[DFT-HSE06] RuCoCu2 (P4/mmm), (110) surface, 8.8 Å film (remark: doubtful: it includes the strain energy of another functional's geometry): γ_surf = 1.65 J/m²
[DFT-PBEsol] magnesium mercury sulfide (MgHgS2) (No. 33), (100) slab, 7.1-Å-thick slab: calculated E_gap = 1.82 eV
[DFT-PBEsol] Mn2AlSi (I4/mmm), (100) surface, 3.7 Å film (remark: doubtful): N(E) within ~0.2 eV of E_F = 0.503 states/eV per atom, DOS spin polarization near E_F = 30.86 %
[DFT-r2SCAN] Mg-La-Ag compound Mg2La3Ag (No. 123), Cu-on-Ag substitution (Cu(Ag)), 1 of 4 replaced: length of lattice vector a = 3.918 Å, c = 11.67 Å, avg. dopant–NN distance (8 neighbors) = 3.233 Å, relative variation of the volume per atom = -1.006 %
[DFT-PBEsol] Ti2NbCN2 (No. 107), neutral N vacancy (V(N)) (next to 4 Nb and 2 Ti), pure-element reservoirs, 54-atom supercell: E_form = 2.41 eV
[DFT-r2SCAN] Rh-Pd compound RhPd3 (No. 221), neutral interstitial H (H(i)), 32-site supercell: N(E) within ~0.4 eV of E_F = 1.537 states/eV per atom
[WC] Ag-Cu-Au-Sn compound AgCuAu2Sn2 (No. 71) (remark: doubtful: it includes the strain energy of another functional's geometry): enthalpy of formation = -0.06 eV/atom
[HISS] Mn-Fe-Pt-Ni compound MnFe2PtNi2 (No. 99), (110) slab, 3.7-Å-thick slab (remark: not the ground state; doubtful: the cells may be in different spin or electronic states, so their differences needn't come from the stated change): N(E) within ~0.2 eV of E_F = 0.224 states/eV per atom, DOS spin polarization near E_F = 13.83 %, highest spin magnetic moment among all atomic sites = 4.375 μ_B
[DFT-HSE06] cesium lead chromium chloride (Cs2PbCrCl6) (No. 87): N(E) within ~0.4 eV of E_F = 0.003 states/eV per atom, highest spin magnetic moment among all atomic sites = 3.569 μ_B
[MACE-MPA-0 (machine-learned potential)] indium aluminum nitride (In4AlN5) (No. 8), neutral Al self-interstitial (Al(i)), pure-element reservoirs, 30-atom supercell: E_form = 1.09 eV
[SCAN+rVV10] Nb-V-Al compound NbVAl6 (No. 123), neutral Al vacancy (Vac(Al)) (next to 8 Al, 2 Nb and 2 V), pure-element reservoirs, 32-atom supercell (remark: doubtful: it includes the strain energy of another functional's geometry): E_form = 2.89 eV
[DFT (LDA)] Bi2InS4Cl (No. 12), (010) slab, 9.7-Å-thick slab: valence band maximum below the vacuum level = 5.78 eV
[DFT-r2SCAN] thallium nickel gallium fluoride (TlNiGaF6) (No. 149), (11-20) slab, 10.4-Å-thick slab: γ_surf = 0.53 J/m²
[optPBE-vdW] M-YTaO4 (C2/c), Ru substituting for Ta, 1 in 4 (remark: doubtful: it includes the strain energy of another functional's geometry): substitution energy E_sub = 7.93 eV
[HSE12s] Cr-Ru compound Cr4Ru (No. 87), (100) slab, 12.8-Å-thick slab: workfunction = 4.28 eV
[LDA+SOC] hcp Sn (P63/mmc), (0001) surface, 21.3 Å film: N(E) within ~0.2 eV of E_F = 0.596 states/eV per atom
[DFT-HSE06] Y-Sc-Al compound Y5ScAl4 (No. 123), (110) slab, 7.5-Å-thick slab: N(E) within ~0.2 eV of E_F = 0.827 states/eV per atom
[DFT-r2SCAN] Fe3Pt2Pd, (101) film, about 10 Å thick ({301} on the underlying tetragonal axes), with Ag for the outermost Pt: workfunction = 4.28 eV
[DFT-PBEsol] cubic InAs (No. 216), Zr-on-In substitution (Zr(In)), 1 of 27 replaced (remark: doubtful): substitution energy E_sub = 0.08 eV
[PET-OMat-S (machine-learned potential)] indium aluminum phosphide (InAl3P4) (No. 8), (010) slab, 9.8-Å-thick slab: γ_surf = 0.70 J/m²
[DFT-PBEsol] thallium cadmium indium bromide (TlCdInBr6), (11-20) film, around 10 angstroms thick, outermost bromine swapped out for iodine: CBM depth below vacuum = 4.07 eV
[PET-OMat-S (machine-learned potential)] Pt-Ni-Cu compound Pt2NiCu3 (No. 12), (110) slab, 10.1-Å-thick slab: γ_surf = 2.05 J/m²
[PET-OMAD-S (machine-learned potential)] Sn2SbSe4 (No. 43), (100) slab, 3.5-Å-thick slab: γ_surf = 0.33 J/m²
[BEEF-vdW] CsNiC2N2Br (No. 139), neutral N vacancy (V(N)), pure-element reservoirs, 28-atom supercell: E_form = 4.69 eV
[SevenNet-l3i5 (machine-learned potential)] Cu-Sn compound Cu8Sn (No. 139): cell volume per atom = 13.0 A^3/atom
[MACE-MPA-0 (machine-learned potential)] YbAgBi (P63mc): enthalpy of formation = -0.61 eV/atom
[DFT-r2SCAN] Mn-Ni-Al-Cd compound Mn2Ni12AlCd (No. 139): density = 8.611 g/cm3, mean distance to the closest neighbouring atom = 2.484 Å, length of lattice vector a = 7.160 Å, c = 7.175 Å, mean separation ⟨d⟩ between cadmium and its 12 closest neighbors = 2.585 Å, mean separation ⟨d⟩ between aluminum and its 12 closest neighbors = 2.510 Å
[WC] GaNbO4 (P2/c), (010) surface, 16.7 Å film: valence band maximum below the vacuum level = 7.37 eV
[rMS-RPBEl] Zr-Au-Al compound ZrAuAl2 (No. 63), (100) slab, 10.2-Å-thick slab: workfunction = 4.22 eV
[DFT-r2SCAN] potassium palladium nickel hydride (K2PdNiH6) (No. 164), (11-20) slab, 11.2-Å-thick slab: distance between the top and bottom atomic planes of the slab = 10.09 Å, minimum atomic pair distance r_min = 1.557 Å
[v2-sregTM] barium zirconium oxide (Ba6ZrO8) (No. 139), Sr-on-Ba substitution (Sr(Ba)), 1 of 12 replaced: calculated widest gap in the density of states around E_F = 2.560 eV, calculated energy gap between occupied and unoccupied states = 2.560 eV
[DFT-PBEsol] V5RuSi2 (P-4m2), neutral V vacancy (site 2 of 2), 32-atom cell, from the pure elements: E_form = 3.13 eV